* wurtzite GaN in P63mc, Ge on Ga's site next to a vacancy of Ga: HSE06 hybrid DFT binding energy (positive if they attract) (Ge_Ga(+1) + v_Ga(0) → Ge_Ga–v_Ga(+1)) 0.37 eV, binding energy (positive if they attract) (Ge_Ga(+1) + v_Ga(-1) → Ge_Ga–v_Ga(0)) 0.82 eV, binding energy (positive if they attract) (Ge_Ga(+1) + v_Ga(-2) → Ge_Ga–v_Ga(-1)) 1.18 eV, binding energy (positive if they attract) (Ge_Ga(+1) + v_Ga(-3) → Ge_Ga–v_Ga(-2)) 1.50 eV
* GaP3O9 in P21/c, (100) surface, ending in 2 O over Ga, from the bulk band edges: HSE06 hybrid DFT ionization potential 9.40 eV
* 4H-SiC, S atom occupying a C lattice site paired with C on the Si site (S_{C}–C_{Si}): HSE06 hybrid DFT (remark: C_Si–S_C(+2) can rearrange into a lower defect; C_Si–S_C can rearrange into a lower defect; shallow levels aren't counted) highest stable charge 2 e
* Si₂(CN₂)N₂ in #41, N on the Si site (N_{Si}): HSE06 hybrid DFT transition level above valence band (+1/0) 1.45 eV, transition level below conduction band (+1/0) 4.35 eV, transition level above valence band (0/-1) 2.46 eV, transition level below conduction band (0/-1) 3.33 eV, transition level above valence band (-1/-2) 3.34 eV, transition level below conduction band (-1/-2) 2.45 eV
* titanium iron ruthenium silicide (TiFeRuSi) in #216, vacancy on the Fe sublattice (V_{Fe}), in the growth limit that most favours this defect: r²SCAN with HSE06 band edges (remark: further charges may be stable) formation energy with Fermi level at valence band top (charge -2) 1.71 eV
* Bi1.5V0.5Te3 in R-3m, random alloy: r²SCAN+rVV10 volume 32.7 Å³ per atom
* strontium rhodium oxide (SrRh₂O₆) in #162, (101̄0) surface, a half layer of SrO₂ termination above Rh: r2SCAN meta-GGA moment within spheres of topmost atoms (Rh) 0.64 μB
* Cs3U2O6(PO4) in C2/c, (100) surface, ending in O over O, O and CsUP, from the bulk band edges: r2SCAN meta-GGA ionization potential 6.03 eV